Within PET-MAD-S 1.6 (machine-learned potential), CdSnSTe [P3m1] is found to have an energy of formation of -0.40 eV/atom.